Computed values

Calculations on Ni15Cu4Zn (space group P4/mmm) with r2SCAN yield a nearest neighbours (Ni–Cu) of 2.47 Å, a nearest neighbours (Ni–Ni) of 2.47 Å and a nearest neighbours (Ni–Zn) of 2.48 Å.